Simulation summary

[HSE] oxygen-vacancy–chlorine complex near the interface of an amorphous SiO2 film on amorphous InGaZnO4, at a depth of 3.3 Å in amorphous InGaZnO4 from interface 1 (remark: one site in one model; includes a wider rearrangement of the stack; a lower structure may be missing; not checked against measurements): passivation reaction energy (negative if exothermic) exchanging atoms with Cl2 molecules (Fermi level at mid-gap of amorphous InGaZnO4) = 0.64 eV, passivation reaction energy (negative if exothermic) from HCl, releasing 1/2 H2 (Fermi level at mid-gap of amorphous InGaZnO4) = 1.62 eV
[HSE] DB_Ge (Ge2O back-bond configuration) with added Cl near the Al2O3/Ge(001) interface, top interface Al2O3/Ge(001), no. 1, 0.8 Å on the Ge side (remark: one site in one model; the site was built around H, so may be tight; a lower structure may be missing; not checked against measurements): passivation reaction energy (negative if exothermic) exchanging atoms with Cl2 molecules (Fermi level at mid-gap of Ge) = -1.67 eV, passivation reaction energy (negative if exothermic) from HCl, releasing 1/2 H2 (Fermi level at mid-gap of Ge) = -0.69 eV
[HISS] Si dangling bond (backed by two Si and one Ge) with added Cl near the interface of HfO2/SiO2 on Si0.75Ge0.25(001) strained to Si, 0.5 Å into Si0.75Ge0.25 from interface 1 (top (001) face of Si0.75Ge0.25, in contact with SiO2) (remark: one site in one model; the site was built around H, so may be tight; a lower structure may be missing; not checked against measurements): passivation reaction energy (negative if exothermic) exchanging atoms with Cl2 molecules (Fermi level at mid-gap of Si0.75Ge0.25) = -2.87 eV, passivation reaction energy (negative if exothermic) from HCl, releasing 1/2 H2 (Fermi level at mid-gap of Si0.75Ge0.25) = -1.85 eV
[r²SCAN] DB_Ge (Ge2O back-bond configuration) with added Cl near the HfO2/Ge(001) interface, depth 0.3 Å in the Ge, lower (001) face against HfO2, interface 2 (remark: one site in one model; the site was built around H, so may be tight; a lower structure may be missing; not checked against measurements): passivation reaction energy (negative if exothermic) exchanging atoms with Cl2 molecules (Fermi level at mid-gap of Ge) = -0.81 eV, passivation reaction energy (negative if exothermic) from HCl, releasing 1/2 H2 (Fermi level at mid-gap of Ge) = 0.15 eV
[r²SCAN] oxygen-vacancy–chlorine complex near the interface of an amorphous HfO2 film on amorphous In2O3, at a depth of 0.0 Å in amorphous HfO2 from interface 1 (remark: one site in one model; a lower structure may be missing; not checked against measurements): passivation reaction energy (negative if exothermic) exchanging atoms with Cl2 molecules (Fermi level at mid-gap of amorphous In2O3) = -0.20 eV, passivation reaction energy (negative if exothermic) from HCl, releasing 1/2 H2 (Fermi level at mid-gap of amorphous In2O3) = 0.77 eV
[r²SCAN] an O vacancy with added Cl near the interface of amorphous HfO2 on amorphous InGaZn4O7, 0.6 Å into the amorphous InGaZn4O7 from interface 1 (remark: one site in one model; a nearby site is lower; a lower state of another sort isn't counted; includes a wider rearrangement of the stack; a lower structure may be missing; not checked against measurements): passivation reaction energy (negative if exothermic) exchanging atoms with Cl2 molecules (Fermi level at mid-gap of amorphous InGaZn4O7) = -1.12 eV, passivation reaction energy (negative if exothermic) from HCl, releasing 1/2 H2 (Fermi level at mid-gap of amorphous InGaZn4O7) = -0.15 eV
[HSE] vacant O site with chlorine introduced, located close to where amorphous Al2O3 meets the (001) face of bixbyite In2O3, at a depth of 5.2 Å in amorphous Al2O3 from interface 1 (remark: one site in one model; a nearby site is lower; a lower state of another sort isn't counted; a lower structure may be missing; not checked against measurements): passivation reaction energy (negative if exothermic) exchanging atoms with Cl2 molecules (Fermi level at mid-gap of bixbyite In2O3) = -0.87 eV, passivation reaction energy (negative if exothermic) from HCl, releasing 1/2 H2 (Fermi level at mid-gap of bixbyite In2O3) = 0.11 eV
[HSE] oxygen-vacancy–chlorine complex near the interface of an amorphous Al2O3 film on amorphous In3GaZn2O8, at a depth of 0.4 Å in amorphous Al2O3 from interface 1 (remark: one site in one model; a lower structure may be missing; not checked against measurements): passivation reaction energy (negative if exothermic) exchanging atoms with Cl2 molecules (Fermi level at mid-gap of amorphous In3GaZn2O8) = 0.21 eV, passivation reaction energy (negative if exothermic) from HCl, releasing 1/2 H2 (Fermi level at mid-gap of amorphous In3GaZn2O8) = 1.19 eV